SnV2CS2 (P-3m1)
functional: r²SCAN
shear modulus μ: 43 GPa
Young's modulus (Y): 113 GPa

BaSrHfGeO6 (F-43m)
functional: r²SCAN
bulk modulus B0: 183 GPa

VRh6Zn5 (010) (Cmmm)
functional: the study of adsorption in HSE06 (starting from r²SCAN's structures)
H adsorption energy (HSE06): -0.63 eV
CO adsorption energy (HSE06): -1.88 eV
ΔE_ads(H) − ΔE_ads(CO) (HSE06): 1.25 eV

MgTa5N6 (10-10) (P6_3/mmc)
functional: r²SCAN
work function: 4.41 eV

Ti2O2N (P-3m1)
functional: r²SCAN
crystallographic density Dx: 4.35 g/cm³
crystal binding energy relative to isolated atoms: 6.60 eV atom⁻¹
total DOS at the Fermi energy: 0.428 per eV per atom

HfGe (I4_1/amd)
functional: r²SCAN
E_f: -0.66 eV atom⁻¹

Cs(H2S)(SeH) (Cm)
functional: HSE
calculated bandgap: 4.09 eV

La15TcO16Se4S8 (Pmm2)
functional: r²SCAN
shear modulus μ: 35 GPa
Young's modulus (Y): 91 GPa

tetragonal PTO (P4mm)
functional: HSE
calculated Eg^dir: 3.98 eV

BiAsO3 (P2/c)
functional: r²SCANh
calculated bandgap: 3.94 eV

VNi4Pt6Au3 (P4/mmm)
functional: r²SCAN
remark: the magnetic order is undecided
maximum local magnetic moment: 1.02 μB
saturation magnetisation μ_0M_s: 0.28 T
unsigned degree of spin polarisation at EF: 42 %
ferromagnetic stabilization energy relative to the lowest competing magnetic order: 1 meV per magnetic atom

AuSn3Se2 (I4/mmm)
functional: r²SCAN+rVV10
magnetic moment per atom: 0.00 μB/atom

TlInSe2 (R-3m)
functional: r²SCAN+rVV10
magnetic moment per atom: 0.00 μB/atom

La2CuInS5 (Cmc21)
functional: r²SCAN+rVV10
volume per atom: 21.3 Å³ per atom

SrAl2Te4 (P4/nbm), carriers: holes
functional: HSE06 with spin-orbit coupling where it matters, at 300 K
hole density-of-states effective mass (HSE06): 0.77 m_0

YNb4S8 (P6_3/mmc)
functional: r²SCAN
volume per atom: 20.7 Å³ per atom

Pa2ZrN3 (P-3m1)
functional: r²SCAN
volume per atom: 14.0 Å³ per atom

molybdenum(VI) oxide-II
functional: r²SCAN+U
shear modulus μ: 39 GPa
Young's modulus (Y): 90 GPa

SrInBS4 (I222)
functional: HSEsol
calculated bandgap: 3.47 eV

PdPt2RhSe4I2F2 (Pm)
functional: rev-vdW-DF2
crystallographic density Dx: 7.42 g/cm³
ΔE vs. competing phases: 54 meV/atom
total DOS at the Fermi energy: 0.25 per eV per atom

Ti2VN3 (Pnma)
functional: r²SCAN
crystallographic density Dx: 5.58 g/cm³
ΔE vs. competing phases: 12 meV/atom
crystal binding energy relative to isolated atoms: 6.47 eV atom⁻¹
total DOS at the Fermi energy: 0.28 per eV per atom

sodium perruthenate (I4_1/a)
functional: HSE
E_f: -0.95 eV atom⁻¹

Nb2O3 (P4/mmm), (110) surface
functional: r²SCAN
γ_surf: 0.85 J/m2

ZnBeS2 (Pna2_1)
functional: DD-RSH-CAM with spin-orbit coupling
calculated bandgap: 5.29 eV